Simulation summary

Compound & Symmetry & Case & Functional & Remark & Surface energy [J/m2] \\
\hline
ScIn$_{3}$S$_{6}$(010) slab & P2$_{1}$/m, monoclinic & 5.7 Å thick film & HISS & doubtful: it includes the strain energy of another functional's geometry & 0.42 \\
tantalum monoxide(110) slab & Pm-3m, cubic & 15.8 Å thick film & PBEsol & - & 2.96 \\
In$_{3}$Al$_{2}$P$_{2}$As$_{3}$(100) slab & Imm2, orthorhombic & 8.2 Å thick film & PBEsol & - & 0.68 \\
AgOF(010) slab & C2/m, monoclinic & 7.2 Å thick film & r2SCAN & doubtful: the cell's symmetry or starting geometry may have kept it from a lower structure & 0.25 \\
SrCaInN & Cmcm & (001) surface, 14.8 Å film & r2SCAN & - & 0.66 \\
Ag$_{2}$HgSI$_{2}$(100) slab & Cmc2$_{1}$, orthorhombic & 20.3 Å thick film & sX-LDA & doubtful: it includes the strain energy of another functional's geometry & 0.19 \\
Ta8Sn & I4/mmm & (110) surface, 13.9 Å film & HSE06 & doubtful: it includes the strain energy of another functional's geometry & 3.10 \\
ScTiNi$_{2}$(110) slab & P4/mmm, tetragonal & 6.4 Å thick film & LDA & doubtful: it includes the strain energy of another functional's geometry & 1.77 \\
PdPtGe(100) slab & I-4m2, tetragonal & 9.9 Å thick film & PBEsol & - & 1.42 \\
Ca3STe2 & P63/mmc & (10-10) surface, 11.0 Å film & PET-OMat-S (machine-learned potential) & doubtful: the cells may differ in a second way, such as a distortion that only some of them made, so their differences needn't come from the stated change & 0.84 \\
LaPt2Ge & Cmcm & (100) surface, 10.2 Å film & r²SCAN+rVV10 & doubtful: it includes the strain energy of another functional's geometry & 1.40 \\
PdAg2 & I4/mmm & (001) surface, 5.9 Å film & HSE06 & doubtful: it includes the strain energy of another functional's geometry & 0.83 \\
BaPdZn$_{2}$(110) slab & Cmcm, orthorhombic & 11.8 Å thick film & SevenNet-0 (machine-learned potential) & - & 0.60 \\
Ga$_{2}$SnTe(110) slab & I-42d, tetragonal & 10.9 Å thick film & PET-OMat-S (machine-learned potential) & - & 0.37 \\
Sc$_{2}$TeSe(11-20) slab & P-6m2, hexagonal & 3.9 Å thick film & r²SCAN+SOC & doubtful: it includes the strain energy of another functional's geometry & 0.49 \\
Ba$_{4}$Zn$_{2}$In(10-11) slab & R-3m, rhombohedral & 4.9 Å thick film & PET-OMAD-S (machine-learned potential) & - & 0.29 \\